Simulation summary

Zr2Cr2Si2C (C2/m) was studied in DFT (r2SCAN), where its closest Cr–C contact distance equals 1.87 Å, its closest Cr–Si contact distance equals 2.35 Å and its closest Zr–C contact distance equals 2.45 Å. Ca3Ga3SbSi2O14 (P321) was studied in DFT (r2SCAN), where its mean Bader atomic volume of calcium equals 12.5 Å³, its mean Bader atomic volume of gallium equals 7.9 Å³, its mean Bader atomic volume of antimony equals 8.8 Å³, its mean Bader atomic volume of silicon equals 2.9 Å³ and its mean Bader atomic volume of oxygen equals 14.9 Å³. Within DFT (r2SCAN), Y6Ga2Al (Immm) is found to have a DOS at E_F of 0.43 per eV per atom. Within DFT (r2SCAN), La2Y9Sc (P4/mmm) is found to have a formation energy from the elements of 0.05 eV atom⁻¹.